{"compound": "Na", "space_group": "Im-3m", "system": "-2.25% biaxial strain in the (111) plane, other dimensions held", "method": "r²SCAN", "avg. NN distance rNN [Å]": 3.586, "smallest first-neighbour distance of sodium [Å]": 3.586, "first-shell Na bond distance (max.) [Å]": 3.659}
{"compound": "MnP-type WP", "space_group": "Pnma", "system": "+2% uniaxial strain along [100], other dimensions held", "method": "r²SCAN", "avg. NN distance rNN [Å]": 2.476, "smallest first-neighbour distance of phosphorus [Å]": 2.476, "first-shell P bond distance (max.) [Å]": 2.878}
{"compound": "monoclinic CdAg2SiSSe3", "space_group": "Cm", "system": "+2% equibiaxial strain in (001), other strain components zero", "method": "HSE06", "avg. NN distance rNN [Å]": 2.382, "smallest first-neighbour distance of silver [Å]": 2.587, "first-shell Ag bond distance (max.) [Å]": 2.705}
{"compound": "Sn5Pb4Si3", "space_group": "P3m1", "system": "on the lattice of Sn5Ge4Si3", "method": "r²SCAN", "avg. NN distance rNN [Å]": 2.552, "average Pb-site bond length (4 nearest neighbors) [Å]": 2.636}
{"compound": "orthorhombic Bi2La3Se", "space_group": "Immm", "system": "with the lattice vectors of La3Bi2Te", "method": "r²SCAN", "avg. NN distance rNN [Å]": 3.270, "average Se-site bond length (6 nearest neighbors) [Å]": 3.259}
{"compound": "tetragonal B2NP", "space_group": "I-42d", "system": "-3.6% equibiaxial strain in (001), other strain components zero", "method": "r²SCAN", "avg. NN distance rNN [Å]": 1.673, "smallest first-neighbour distance of nitrogen [Å]": 1.604, "first-shell N bond distance (max.) [Å]": 1.604}
{"compound": "monoclinic Tl2Ca2SrAs4", "space_group": "C2/m", "system": "with the lattice vectors of SrCa2In2As4", "method": "r²SCAN", "avg. NN distance rNN [Å]": 2.770, "average Tl-site bond length (4 nearest neighbors) [Å]": 2.753}
{"compound": "MgMnC2O6", "space_group": "R-3", "system": "-1.5% biaxial strain in the (10-10) plane, other dimensions held", "method": "HSE06", "avg. NN distance rNN [Å]": 1.445, "smallest first-neighbour distance of manganese [Å]": 2.177, "first-shell Mn bond distance (max.) [Å]": 2.200}
{"compound": "monoclinic AlWO4", "space_group": "C2/m", "system": "+1% equibiaxial strain in (010), other strain components zero", "method": "HSE06", "avg. NN distance rNN [Å]": 1.916, "smallest first-neighbour distance of tungsten [Å]": 1.914, "first-shell W bond distance (max.) [Å]": 2.025}
{"compound": "rhombohedral SnCdGe2O6", "space_group": "R3", "system": "with the lattice vectors of MgSnGe2O6", "method": "r2SCAN+rVV10", "avg. NN distance rNN [Å]": 1.933}
{"compound": "ZrSn3S7Se", "space_group": "P3m1", "system": "+2.25% shear strain between [11-20] and [1-100]", "method": "r2SCAN+D3(BJ)", "avg. NN distance rNN [Å]": 2.567, "smallest first-neighbour distance of zirconium [Å]": 2.555, "first-shell Zr bond distance (max.) [Å]": 2.577}
{"compound": "hexagonal YTeF", "space_group": "P63mc", "system": "with the lattice vectors of YSeF", "method": "r²SCAN", "avg. NN distance rNN [Å]": 2.503, "average Te-site bond length (10 nearest neighbors) [Å]": 3.085}
{"compound": "orthorhombic CuRb3I2", "space_group": "Immm", "system": "with the lattice vectors of Rb3AuI2", "method": "HSE06", "avg. NN distance rNN [Å]": 3.663, "average Cu-site bond length (6 nearest neighbors) [Å]": 3.656}
{"compound": "Ta2Nb2CN", "space_group": "P3m1", "system": "+2% biaxial strain in the (11-20) plane, other dimensions held", "method": "r²SCAN", "avg. NN distance rNN [Å]": 2.193, "smallest first-neighbour distance of carbon [Å]": 2.197, "first-shell C bond distance (max.) [Å]": 2.233}
{"compound": "hexagonal V3WS8", "space_group": "P-6m2", "system": "with the lattice vectors of WMo3S8", "method": "r2SCAN+D3(BJ)", "avg. NN distance rNN [Å]": 2.366, "average V-site bond length (6 nearest neighbors) [Å]": 2.353}
{"compound": "NbZrN", "space_group": "P4/nmm", "system": "on the lattice of NbMoN", "method": "r²SCAN", "avg. NN distance rNN [Å]": 2.109, "average first-shell bond length around the Zr site [Å]": 2.152}